At the HSE06 level, a neutral Mg self-interstitial in Mg₃ZnSn₂O₈ (space group Imm2) (28-atom cell, from the pure elements) shows a formation energy E_f of 2.27 eV.

At the PBEsol level, neutral Hf on the Sn site in HfZrSn₂S₈ (space group C2/m) (24-atom cell, from the pure elements) shows a formation energy E_f of -3.65 eV.

According to HSE06+D3(BJ), neutral Sn on the S site (site 2 of 6) in HfSnS₃Te (space group Cm) (24-atom cell, from the pure elements) (remark: doubtful: it includes the strain energy of another functional's geometry) has a formation energy E_f of 1.55 eV.

According to HSE06, neutral Zr on the Zn site in Zr₅Zn₂Sn (space group Fmmm) (32-atom cell, from the pure elements) (remark: doubtful: it includes the strain energy of another functional's geometry) has a formation energy E_f of 0.35 eV.

According to HSE06, a neutral vacant Lu site (site 2 of 2) in Lu₂TaNbO₈ (space group P2) (24-atom cell, from the pure elements) has a formation energy E_f of 15.24 eV.

At the optB88-vdW level, a neutral vacant Ba site in BaPdGa (space group P6₃/mmc) (24-atom cell, from the pure elements) (remark: doubtful: it includes the strain energy of another functional's geometry) shows a formation energy E_f of 2.96 eV.

At the PBEsol level, neutral Ca on the Pd site (next to 8 Ca and 6 Pd) in Ca₅Pd₄Au (space group P4/mmm) (40-atom cell, from the pure elements) shows a formation energy E_f of 1.92 eV.

According to r2SCAN+SOC, a neutral P vacancy in BaPdP (space group P213) (24-atom cell, from the pure elements) (remark: doubtful: it includes the strain energy of another functional's geometry) has a formation energy E_f of 2.87 eV.

According to LDA, a neutral vacant S site (site 3 of 3) in NbW₂S₃Se₃ (space group P3m1) (36-atom cell, from the pure elements) (remark: doubtful: it includes the strain energy of another functional's geometry) has a formation energy E_f of 4.33 eV.

At the PET-OMat-S (machine-learned potential) level, a neutral vacant Hf site in MgMnHfSe₄ (space group Imma) (28-atom cell, from the pure elements) shows a formation energy E_f of 4.76 eV.

According to LDA, neutral Sb on the In site (site 5 of 5) in In₅Ga₂As₃Sb₄ (space group Cm) (42-atom cell, from the pure elements) (remark: doubtful: it includes the strain energy of another functional's geometry) has a formation energy E_f of 1.24 eV.

At the PET-MAD-S 1.6 (machine-learned potential) level, neutral Ir on the In site in ZrIr₂In (space group P4/mmm) (32-atom cell, from the pure elements) shows a formation energy E_f of -0.19 eV.

According to PET-OMAD-S (machine-learned potential), neutral Al on the As site (site 3 of 5) in In₄Al₄As₅Sb₃ (space group Cm) (32-atom cell, from the pure elements) has a formation energy E_f of 1.94 eV.

According to OFR2, a neutral Zn vacancy (next to 3 Zn) in Y2PtZn3 (space group Pmm2) (24-atom cell, from the pure elements) (remark: doubtful: it includes the strain energy of another functional's geometry) has a formation energy E_f of 1.53 eV.

At the HSE06 level, neutral Sn on the Ti site (8-fold site) in Ti₅Sn₃O (space group P6₃/mcm) (36-atom cell, from the pure elements) (remark: doubtful: it includes the strain energy of another functional's geometry) shows a formation energy E_f of 2.75 eV.

According to SevenNet-l3i5 (machine-learned potential), a neutral Co vacancy in MnRuCoSi (space group F-43m) (32-atom cell, from the pure elements) has a formation energy E_f of 1.16 eV.